| Compound | Space group | Method | Remark | Energy of mixing from Lu2Si2O7 and Lu2Ge2O7 in the C2/m structure [meV/atom] |
|---|---|---|---|---|
| Lu2SiGeO7 | Cm | HSE06 | doubtful: it includes the strain energy of another functional's geometry | 5.523 |